magnesium hafnate in R-3, (10-11) surface plane, thickness t = 17.5 Å; HSEsol; theoretical bandgap energy 5.24 eV
Ag<sub>2</sub>Au<sub>6</sub>Ge in Cmmm, (010) surface plane, thickness t = 14.1 Å; r²SCAN; work function φ 4.93 eV
Cu<sub>7</sub>Pd<sub>3</sub> in C2/m, (100) surface plane, thickness t = 12.9 Å; HSE06; work function φ 4.35 eV
SnCdTlKTe<sub>4</sub> in I222, (010) surface plane, thickness t = 12.6 Å; HSEsol (remark: doubtful: it includes the strain energy of another functional's geometry); specific surface energy 0.18 J/m^2
Al<sub>4</sub>InP<sub>2</sub>As<sub>3</sub> in Imm2, (100) surface plane, thickness t = 8.0 Å; HSE06; theoretical bandgap energy 1.59 eV
PdHf<sub>6</sub>As<sub>2</sub> in P31m, neutral As monovacancy, 27-atom simulation cell; GGA-PBEsol; electronic density of states near the Fermi level (within about 0.4 eV) 0.790 states/eV per atom
antimony phosphide in R3m, two-dimensional crystal, 1-layer-thick film; r2SCAN+D3(BJ) (remark: doubtful); ionization potential 5.47 eV
Ti<sub>2</sub>HfSiO<sub>8</sub> in Cmm2, (100) surface plane, thickness t = 9.6 Å; rMS-RPBEl; ionization potential 7.16 eV
V<sub>2</sub>Ti<sub>3</sub>N<sub>4</sub> in C2/m, (110) surface plane, thickness t = 11.1 Å; LDA; work function φ 3.78 eV
Sn<sub>2</sub>Sc<sub>6</sub>O, (0001)-oriented film, thickness ≈ 10 Å, indices referred to the ordered cell, Al substituted for the outermost Sc; GGA-PBEsol; work function φ 4.03 eV
In<sub>2</sub>Sc<sub>3</sub>YN<sub>6</sub> in P-3m1, neutral N monovacancy (next to 3 In and 3 Sc), vs. pure elements, 36 atoms/cell; HSE06 (remark: doubtful: it includes the strain energy of another functional's geometry); E<sub>f</sub> 2.61 eV
ZnLaSi in P6<sub>3</sub>/mmc; r²SCAN; lattice constant a 4.201 angstrom; unit cell dimension c 8.846 angstrom
SnPtGe in F-43m, neutral Ge-on-Sn antisite, 24-atom cell; GGA-PBEsol; electronic density of states near the Fermi level (within about 0.4 eV) 0.407 states/eV per atom
Al<sub>2</sub>InNi<sub>3</sub>, (110)-oriented film, thickness ≈ 8 Å, indices referred to the ordered cell, Si substituted for the outermost Al; HSE06; electronic density of states near the Fermi level (within about 0.2 eV) 0.352 states/eV per atom
InIr<sub>2</sub>W in P4/mmm; HSE12; theoretical bandgap energy 0.00 eV
AsSeCl in C2/m; PBEsol+D3; effective mass of electrons 0.29 m0
HfCuTlS<sub>3</sub> in Cmcm, (110) surface plane, thickness t = 3.5 Å; r²SCAN; E<sub>vac</sub> − E<sub>CBM</sub> 4.14 eV
Ag<sub>5</sub>Au<sub>3</sub> in I-4m2, (100) surface plane, thickness t = 8.1 Å; GGA-PBEsol; work function φ 4.55 eV
Cu<sub>3</sub>SrGe<sub>2</sub> in C2/m; r²SCAN; theoretical bandgap energy 0.00 eV
Hg<sub>6</sub>SeTe<sub>5</sub> in P2, Te-site Cl (site 1 of 3), sublattice concentration 1/10; HSE06 (remark: doubtful: it includes the strain energy of another functional's geometry); substitution energy 0.04 eV
Si<sub>4</sub>CGe<sub>3</sub> in P-4m2; GGA-PBEsol; electronic density of states near the Fermi level (within about 0.4 eV) 0.117 states/eV per atom
CoFe<sub>3</sub>Mn, (010)-oriented film, thickness ≈ 8 Å, indices referred to the ordered cell, Ni substituted for the outermost Mn; GGA-PBEsol; average nearest-neighbour interatomic distance 2.371 angstrom; geometric thickness (center to center of the outermost atoms) 5.929 angstrom; distance from a substituted site to the nearest host atom in the film 2.370 angstrom
Ni<sub>2</sub>TiHfSi<sub>8</sub> in P1, neutral Ni monovacancy (5-fold site), 36-atom simulation cell; rMS-RPBEl; electronic density of states near the Fermi level (within about 0.4 eV) 0.378 states/eV per atom
Hf8Sn in I4/mmm, (100) surface, 4.7 Å film; GGA-PBEsol (remark: doubtful); electronic density of states near the Fermi level (within about 0.2 eV) 1.096 states/eV per atom
Zn<sub>2</sub>Cd<sub>3</sub>S<sub>5</sub> in Imm2; r²SCAN; atomic volume 22.9 Å³ per atom
ZnAu<sub>3</sub>Y<sub>4</sub> in P4/mmm, (110) surface plane, thickness t = 10.1 Å; r2SCAN+SOC (remark: doubtful: it includes the strain energy of another functional's geometry); specific surface energy 1.09 J/m^2
NbMoS2Se2 in Pm, neutral S vacancy (site 3 of 4), 24-atom cell; rVV10; electronic density of states near the Fermi level (within about 0.4 eV) 0.561 states/eV per atom
Al<sub>9</sub>Nb<sub>2</sub>Ta in C2/m, (100) surface plane, thickness t = 12.8 Å; r²SCAN; work function φ 4.17 eV
BaScAuTe3 in P21/m, (010) surface, 13.0 Å film; rev-vdW-DF2; ionization potential 4.72 eV
CeRuAsO in P4/nmm; GGA-PBEsol (remark: doubtful); electronic density of states near the Fermi level (within about 0.2 eV) 1.236 states/eV per atom
SrMg4 in I4/m, (001) surface, 10.6 Å film; r²SCAN; specific surface energy 0.59 J/m^2
SnZr<sub>3</sub> in Pm-3m, (111) surface plane, thickness t = 15.3 Å; WC; electronic density of states near the Fermi level (within about 0.2 eV) 1.235 states/eV per atom